Computed values

* Mg-Ti-Au compound MgTi₂Au [Pmmm]: r2SCAN meta-GGA theoretical density 7.64 g cm⁻³, formation energy with respect to competing phases 63 meV/atom, cohesion energy 3.97 eV/atom, total DOS at the Fermi energy 0.67 per eV per atom
* Al₂SnO₅ (aluminum tin oxide) [P2/m]: r2SCAN+rVV10 volume per atom 11 A^3/atom
* Cr₂WSe₅ (chromium tungsten selenide) [P312]: r2SCAN+rVV10 (remark: the magnetic order is undecided) maximum magnetic moment on an individual atom 3.09 μ_B, μ_0M_s 0.42 T, Fermi-level spin polarization magnitude 71 %, energy by which FM order is favored over the best competing order 0.0 meV per magnetic atom
* Nb₂Cr₄C₃ (niobium chromium carbide) [P2₁/m]: r2SCAN meta-GGA net spin moment 0.0 μB/atom